cubic ScMg₄Rh₆P₆ (scandium magnesium rhodium phosphide) in Im3̄m, cubic by r²SCAN => density 6.09 g/cm³, energy above competing phases 60 meV/atom, cohesive energy 4.63 eV/atom, states at Fermi level 0.33 per eV per atom